Computed values

1. Al3PAs2 (P3m1): DFT-PBE mean atomic volume 22.6 Å^3/atom
2. zinc-blende SiC, (1 1 0) face, H-terminated 4.6 Å slab: DFT (LDA) conduction band minimum below the vacuum level 2.85 eV